First-principles data

formula & space group & system & theory & remark & CBM effective mass [m_0] & experiment \\
\hline
WTeO6 & P4mm, #99 & - & revTPSS & - & 0.31 & - \\
MgCdTe2 (magnesium cadmium telluride) & R3m, #160 & - & GLLB-SC & - & 0.14 & - \\
InGa3TeSe3 & P3m1 & - & r2SCAN+D3(BJ)-ATM & - & 0.14 & - \\
ScGe2SbSe5 & P3m1 & - & rev-vdW-DF2 & doubtful & 0.57 & - \\
AlSbO4 & P3221 & - & DFT-PBEsol & - & 0.47 & - \\
K2PtBr4 & P4/mmm & +2.4% biaxial strain in the (001) plane & DFT-PBE & - & 0.82 & - \\
Be2SnSiN4 & Aem2, #39 & - & DFT (LDA) & doubtful & 0.47 & - \\
ScCu3In2O6 (scandium copper indium oxide) & C2/m, #12 & -2.25% [100] uniaxial strain, lateral dimensions fixed & DFT-PBE & - & 0.57 & - \\
CdZnTe2 & P3m1 & -1% biaxial strain in the (0001) plane & DFT-PBE & - & 0.07 & - \\
Li2SbNbO6 & P4/m & - & DFT-PBE & - & 0.35 & - \\
MgSn5O6 (magnesium tin oxide) & P4mm, #99 & - & vdW-DF-cx & - & 0.37 & - \\
TaSbO5 & I4mm, #107 & 5 GPa & DFT-PBE & doubtful & 1.21 & - \\
CuInW2O8 & P2 & - & DFT-PBE & doubtful & 2.03 & - \\
CsLiZnF4 & P4/mmm & at 4 GPa & DFT-PBE & - & 0.54 & - \\
Mg3CdZn2O6 (magnesium cadmium zinc oxide) & Cm, #8 & - & DFT-PBEsol & doubtful: the differences between the cells may be largely numerical noise or rounding & 0.25 & - \\
beta-NaS & P63/mmc & +1.5% biaxial strain in the (11-20) plane & DFT-PBEsol & - & 0.46 & - \\
K3NaCr2O8 (potassium sodium chromium oxide) & P-3m1, #164 & uniaxial [0001] strain of +3% & DFT-PBEsol & doubtful & 4.88 & - \\
Sn3N4 (tin nitride) & P31c, #159 & - & DFT-PBEsol & - & 0.10 & - \\
Pb3ZrTi2O9 (lead zirconium titanium oxide) & P-3m1, #164 & - & DFT-PBE & - & 0.69 & - \\
GeBi2Te4 & - & sheet, +1% uniaxial strain along a shortest lattice vector & SCAN & - & 0.09 & - \\
MgCdZn2S4 (magnesium cadmium zinc sulfide) & P3m1, #156 & uniaxial [0001] strain of -3% & GLLB-SC & - & 0.21 & - \\
CdZn3Se2Te2 & Pm, #6 & 1 GPa & DFT-r2SCAN & - & 0.11 & - \\
Ge2SSe & Pmn21, #31 & (010) plane strained biaxially by -1.2% & TASK & - & 0.29 & - \\
In2ScAlN4 (indium scandium aluminum nitride) & P3m1, #156 & - & DFT (LDA) & - & 0.18 & - \\
SiGe5N8 & Cc, #9 & (001) in-plane biaxial strain of -2.4%, no out-of-plane cell relaxation & DFT-PBEsol & - & 0.32 & - \\
Yb2SO & P4/mmm, #123 & - & DFT-PBE & - & 0.35 & - \\
SnCdO2 (tin cadmium oxide) & Cm, #8 & cell parameters taken from SnZnO2 & DFT (LDA) & - & 0.23 & - \\
GeSSe & P1, #1 & - & DFT (LDA) & - & 0.71 & - \\
SnGeSiN4 & Pm, #6 & (100) plane strained biaxially by +4.5% & DFT-PBE & - & 0.22 & - \\
GeSi2N4 & R3m, #160 & 16 GPa & DFT (LDA) & - & 0.37 & - \\
HfS2 (hafnium sulfide) & - & nanosheet, under an in-plane biaxial strain of +1.5% & MS2 & - & 0.48 & - \\
wurtzite SiC & - & applied [1-100]–[0001] shear of +2.25% & SCAN & - & 0.35 & unstrained SiC (alpha, wurtzite, P63mc): electron mass = 0.6 m_e (300 K) \\